{"formula": "adsorbed NH2 on a bare monoclinic ZrO2 (-111) surface", "case": "associative (non-dissociative) adsorption at 0.75 nm⁻²", "xc": "r2SCAN+rVV10", "min. d(N–Zr), adsorbate N to surface Zr [Å]": 2.31, "minimum H-bond length, adsorbate N-H···O (H···acceptor distance) [Å]": 2.16, "largest Δd(N-H) on adsorption [Å]": -0.008}